First-principles data

InIr2Mg8 in Cm was studied in r²SCAN, where its average Bader volume of Mg equals 7.3 Å^3, its average Bader volume of Ir equals 52.7 Å^3 and its average Bader volume of In equals 49.1 Å^3.

AuGaN2Ti4 in P-6m2 was studied in r²SCAN, where its average Bader volume of Ti equals 9.6 Å^3, its average Bader volume of Au equals 23.1 Å^3, its average Bader volume of Ga equals 20.9 Å^3 and its average Bader volume of N equals 11.3 Å^3.

Br6Li2RbTl in R3 was studied in r2SCAN+rVV10, where its average Bader volume of Rb equals 28.2 Å^3, its average Bader volume of Li equals 4.1 Å^3, its average Bader volume of Tl equals 20.4 Å^3 and its average Bader volume of Br equals 38.8 Å^3.

Pd5SiY3 in Imma was studied in r²SCAN, where its average Bader volume of Y equals 15.1 Å^3, its average Bader volume of Pd equals 22.6 Å^3 and its average Bader volume of Si equals 12.8 Å^3.

Ba2GaTeS5 in Cmc21 was studied in r2SCAN+rVV10, where its average Bader volume of Ba equals 26.0 Å^3, its average Bader volume of Ga equals 13.3 Å^3, its average Bader volume of Te equals 24.1 Å^3 and its average Bader volume of S equals 29.6 Å^3.

AgCl3Cs2 in Pnma was studied in r2SCAN+rVV10, where its average Bader volume of Cs equals 37.3 Å^3, its average Bader volume of Ag equals 22.9 Å^3 and its average Bader volume of Cl equals 33.6 Å^3.

CoPdTa in C2/m was studied in r²SCAN, where its average Bader volume of Ta equals 13.5 Å^3, its average Bader volume of Co equals 12.8 Å^3 and its average Bader volume of Pd equals 17.2 Å^3.

Within r²SCAN, GeS5Y2 in P21/c is found to have an average Bader volume of Y of 14.8 Å^3, an average Bader volume of Ge of 12.3 Å^3 and an average Bader volume of S of 26.0 Å^3.

Mn2O8P2Sr in R-3 was studied in r2SCAN+U, where its average Bader volume of Sr equals 17.3 Å^3, its average Bader volume of Mn equals 9.6 Å^3, its average Bader volume of P equals 2.8 Å^3 and its average Bader volume of O equals 13.8 Å^3.

Within r²SCAN, Al3Ge4La2 in Cmce is found to have an average Bader volume of La of 21.9 Å^3, an average Bader volume of Al of 10.8 Å^3 and an average Bader volume of Ge of 27.8 Å^3.

Within r²SCAN, AlAu6Ti2 in P42/mnm is found to have an average Bader volume of Ti of 9.9 Å^3, an average Bader volume of Au of 20.9 Å^3 and an average Bader volume of Al of 5.8 Å^3.

Within r²SCAN, BaF7MgSb in P21/c is found to have an average Bader volume of Ba of 24.8 Å^3, an average Bader volume of Mg of 4.6 Å^3, an average Bader volume of Sb of 16.7 Å^3 and an average Bader volume of F of 15.1 Å^3.

AgO8S2Y in R-3 was studied in r²SCAN, where its average Bader volume of Ag equals 19.6 Å^3, its average Bader volume of Y equals 12.6 Å^3, its average Bader volume of S equals 3.4 Å^3 and its average Bader volume of O equals 14.5 Å^3.

Within r²SCAN, Ti2NbNi2Zn2 in R-3m is found to have an average Bader volume of Ti of 10.8 Å^3, an average Bader volume of Nb of 16.1 Å^3, an average Bader volume of Ni of 16.2 Å^3 and an average Bader volume of Zn of 15.7 Å^3.

Na2Rh2S6U in C2/m was studied in r²SCAN, where its average Bader volume of Na equals 9.6 Å^3, its average Bader volume of Rh equals 14.1 Å^3, its average Bader volume of U equals 18.8 Å^3 and its average Bader volume of S equals 26.5 Å^3.

Within r²SCAN, Ga3PtSr3 in C2/m is found to have an average Bader volume of Sr of 21.7 Å^3, an average Bader volume of Pt of 31.4 Å^3 and an average Bader volume of Ga of 31.7 Å^3.

Within r2SCAN+rVV10, Cl6KReTl in P-31c is found to have an average Bader volume of K of 22.1 Å^3, an average Bader volume of Tl of 33.2 Å^3, an average Bader volume of Re of 13.4 Å^3 and an average Bader volume of Cl of 32.2 Å^3.

Within r²SCAN, skutterudite CoSb3 is found to have an average Bader volume of Co of 13.7 Å^3 and an average Bader volume of Sb of 26.3 Å^3.

Cl4NaOTa in C2 was studied in r2SCAN+rVV10, where its average Bader volume of Na equals 10.2 Å^3, its average Bader volume of Ta equals 10.1 Å^3, its average Bader volume of O equals 14.5 Å^3 and its average Bader volume of Cl equals 30.2 Å^3.

Within r²SCAN, Ca3Cu2Zn in P4/mmm is found to have an average Bader volume of Ca of 15.0 Å^3, an average Bader volume of Cu of 30.0 Å^3 and an average Bader volume of Zn of 31.8 Å^3.

Within r²SCAN, GaRu2Sn in Fm-3m is found to have an average Bader volume of Ru of 16.9 Å^3, an average Bader volume of Ga of 11.6 Å^3 and an average Bader volume of Sn of 14.4 Å^3.

Within r²SCAN, AgSbAsO6 in C2/c is found to have an average Bader volume of Ag of 15.6 Å^3, an average Bader volume of Sb of 9.2 Å^3, an average Bader volume of As of 5.9 Å^3 and an average Bader volume of O of 12.8 Å^3.

Within r²SCAN, Ni2PdSb6 in P-31m is found to have an average Bader volume of Ni of 13.9 Å^3, an average Bader volume of Pd of 20.9 Å^3 and an average Bader volume of Sb of 25.1 Å^3.

C4MgO12Zn3 in R-3 was studied in r²SCAN, where its average Bader volume of Mg equals 4.7 Å^3, its average Bader volume of Zn equals 8.7 Å^3, its average Bader volume of C equals 2.8 Å^3 and its average Bader volume of O equals 12.0 Å^3.

CuGe2Nd2O8 in Cm was studied in r2SCAN+U, where its average Bader volume of Nd equals 16.4 Å^3, its average Bader volume of Cu equals 10.3 Å^3, its average Bader volume of Ge equals 7.3 Å^3 and its average Bader volume of O equals 13.7 Å^3.

NiNpO8Pb2 in Cmmm was studied in r2SCAN+U, where its average Bader volume of Pb equals 13.8 Å^3, its average Bader volume of Ni equals 9.6 Å^3, its average Bader volume of Np equals 14.1 Å^3 and its average Bader volume of O equals 13.7 Å^3.

Within r²SCAN, P4Th3 in I-43d is found to have an average Bader volume of Th of 21.2 Å^3 and an average Bader volume of P of 24.9 Å^3.

Au2HfPd2 in C2/m was studied in r²SCAN, where its average Bader volume of Hf equals 12.5 Å^3, its average Bader volume of Pd equals 16.7 Å^3 and its average Bader volume of Au equals 18.9 Å^3.

MgNbRhZn in F-43m was studied in r²SCAN, where its average Bader volume of Mg equals 5.2 Å^3, its average Bader volume of Nb equals 15.8 Å^3, its average Bader volume of Rh equals 24.4 Å^3 and its average Bader volume of Zn equals 16.9 Å^3.

Within r²SCAN, EuN7Si4Y in P63mc is found to have an average Bader volume of Eu of 18.9 Å^3, an average Bader volume of Y of 11.9 Å^3, an average Bader volume of Si of 3.4 Å^3 and an average Bader volume of N of 15.6 Å^3.

Pb8Zn(BO3)6 in R-3 was studied in r²SCAN, where its average Bader volume of Pb equals 25.0 Å^3, its average Bader volume of Zn equals 8.9 Å^3, its average Bader volume of B equals 1.6 Å^3 and its average Bader volume of O equals 14.8 Å^3.

CaPdPt2 in R-3m was studied in r²SCAN, where its average Bader volume of Ca equals 13.0 Å^3, its average Bader volume of Pd equals 17.9 Å^3 and its average Bader volume of Pt equals 21.1 Å^3.